- In₂Au₃Sb₅ [R3m]: DFT (PBEsol) (remark: without LO-TO splitting) maximum zone-center phonon frequency (no LO-TO splitting) 166 1/cm
- MnRe₃Ga₄Si₄ [I4mm], -1.5% uniaxial strain along [110]: PET-MAD-S 1.6 (machine-learned potential) (remark: without LO-TO splitting) maximum zone-center phonon frequency (no LO-TO splitting) 440 1/cm
- CuAu₂AsTe₄ [I4̄2m]: MACE-MPA-0 (machine-learned potential) (remark: without LO-TO splitting) maximum zone-center phonon frequency (no LO-TO splitting) 150 1/cm
- Si2SnGe [Cc], -2% uniaxial strain along [001]: HSEsol (remark: without LO-TO splitting) maximum zone-center phonon frequency (no LO-TO splitting) 512 1/cm
- Cs2TlInI4 [P2/m]: PET-OMat-S (machine-learned potential) (remark: without LO-TO splitting) maximum zone-center phonon frequency (no LO-TO splitting) 65 1/cm
- IrTeI [P3m1]: PET-MAD-S 1.6+D3(BJ) (machine-learned potential) (remark: without LO-TO splitting) maximum zone-center phonon frequency (no LO-TO splitting) 200 1/cm
- Pb₇Se₅Te₂ [R3̄m]: DFT (PBEsol) (remark: without LO-TO splitting) maximum zone-center phonon frequency (no LO-TO splitting) 143 1/cm
- magnesium orthovanadate (Mg₃V₂O₈) [Cmce], +1% biaxial strain in the (001) plane, other dimensions held: DFT (PBEsol) (remark: without LO-TO splitting) maximum zone-center phonon frequency (no LO-TO splitting) 901 1/cm
- CsRbLiRhBr₆ [P3m1], +1.5% biaxial strain in the (11-20) plane: DFT (PBEsol) (remark: without LO-TO splitting) maximum zone-center phonon frequency (no LO-TO splitting) 280 1/cm
- Pb₄SnSe₂Te₃ [R3m], -1.5% biaxial strain in the (0001) plane: GFN1-xTB (tight binding) (remark: without LO-TO splitting) maximum zone-center phonon frequency (no LO-TO splitting) 205 1/cm
- Bi2ScInO [P4/mmm]: DFT (PBEsol) (remark: without LO-TO splitting) maximum zone-center phonon frequency (no LO-TO splitting) 501 1/cm
- SrIr₂As₂ [I4/mmm]: HSE06 hybrid DFT (remark: without LO-TO splitting) maximum zone-center phonon frequency (no LO-TO splitting) 273 1/cm
- Rb₂NaP [P6₃/mmc]: r2SCAN meta-GGA (remark: without LO-TO splitting) maximum zone-center phonon frequency (no LO-TO splitting) 179 1/cm
- Ba₃In₂O₆ [I4/mmm]: DFT (PBEsol) (remark: without LO-TO splitting) maximum zone-center phonon frequency (no LO-TO splitting) 561 1/cm
- CsNaSeF₆ [P312], +2% biaxial strain in the (0001) plane, other dimensions held: r2SCAN meta-GGA (remark: without LO-TO splitting) maximum zone-center phonon frequency (no LO-TO splitting) 520 1/cm
- CaSnC₄N₄S₄ [C2], on the lattice of CaPbC4N4S4: HSE06 hybrid DFT (remark: without LO-TO splitting) maximum zone-center phonon frequency (no LO-TO splitting) 2196 1/cm
- CaB₂TiO₆ [R3̄c]: HSE06 hybrid DFT (remark: without LO-TO splitting) maximum zone-center phonon frequency (no LO-TO splitting) 1253 1/cm
- ordered Sc₀.₂₅In₀.₂₅Al₀.₅N [R3̄m], at 10 GPa: DFT (PBEsol) (remark: without LO-TO splitting) maximum zone-center phonon frequency (no LO-TO splitting) 753 1/cm
- ordered Cs₀.₅Rb₀.₅AgS [P4mm]: DFT (PBEsol) (remark: without LO-TO splitting) maximum zone-center phonon frequency (no LO-TO splitting) 220 1/cm
- Ca₂SF₂ [P3̄m1], +3% shear strain between [0001] and [1-100]: PET-OMat-S (machine-learned potential) (remark: without LO-TO splitting) maximum zone-center phonon frequency (no LO-TO splitting) 319 1/cm
- dolomite-type BaB₂SnO₆: DFT (PBEsol) (remark: without LO-TO splitting) maximum zone-center phonon frequency (no LO-TO splitting) 1222 1/cm
- Ta₅Pd₂ [I4/mmm]: SevenNet-0 (machine-learned potential) (remark: without LO-TO splitting) maximum zone-center phonon frequency (no LO-TO splitting) 166 1/cm
- Li₂HfN₂ [P3̄m1]: DFT (PBEsol) (remark: without LO-TO splitting) maximum zone-center phonon frequency (no LO-TO splitting) 647 1/cm
- Cu3AsSe4 [I-42m]: PET-OMAD-S (machine-learned potential) (remark: without LO-TO splitting) maximum zone-center phonon frequency (no LO-TO splitting) 225 1/cm